Computed values

cleavage of BH* to B* + H* on Mo(110) with a preadsorbed F adlayer of areal density 10.7 nm⁻², supercell area of 1.12 nm² by rev-vdW-DF2 (remark: this method missed its lab check on clean surfaces' barriers; the layer has a lower arrangement that the search missed; the barrier may be too high, as the path starts above the reactants' lowest state) → reverse activation energy relative to the separately adsorbed products 0.50 eV, ΔΔE_TS (covered − clean, each vs. gas phase) 0.47 eV
surface reaction Si2H6_ads → SiH3SiH2_ads + H_ads on Ru(0001) with 5.9 × 10¹⁴ cm⁻² of preadsorbed O, supercell area of 1.02 nm² by optB88-vdW//rev-vdW-DF2 (remark: the same calculation in rev-vdW-DF2 missed its lab check on clean surfaces' barriers; an adsorbate has partly split) → reverse activation energy relative to the separately adsorbed products 0.02 eV
decomposition of adsorbed SiH2Cl2 to adsorbed SiHCl2 and adsorbed H on silicon-terminated C54 TiSi2(111) with 10.3 preadsorbed chlorine atoms per square nanometer, supercell area of 1.36 nm² by rev-vdW-DF2 (remark: this method missed its lab check on clean surfaces' barriers; the surface itself rearranges; the layer rearranges into a higher form than its reference, and a lower one may exist; an adsorbed state may be short-lived; the layer rearranges into a lower form than its reference; the layer has a lower arrangement that the search missed; counts from the reactant's rearranged layer; the top may be too high, as its layer is in a higher form than the reactant's; may include a further rebuilding of the surface) → reverse activation energy relative to the separately adsorbed products 1.68 eV
H2(ads) → 2 H(ads) on Ir(111) with 16.5 preadsorbed Si atoms per nm², supercell area of 1.03 nm² by rev-vdW-DF2 (remark: this method missed its lab check on clean surfaces' barriers; the layer has a lower arrangement that the search missed; the layer is metastable) → reverse activation energy relative to the separately adsorbed products 1.81 eV, TS energy vs. gas-phase reactant 0.63 eV